Computed values

SevenNet-0 (machine-learned potential) gives BaRh2GaAs [I4mm, tetragonal] a volume of 22 Å³ per atom.

rev-vdW-DF2 gives Bi3SbSe2Te4 [Cm, monoclinic] a volume of 32 Å³ per atom.